Simulation summary

Q: What does SOGGA11 give for Cu6AsN (Fm-3m) (remark: doubtful: the cell and its end members may not have kept one structure)?
A: The energy of mixing from Cu3N and Cu3As in the Pm-3m structure is 19.25 meV/atom.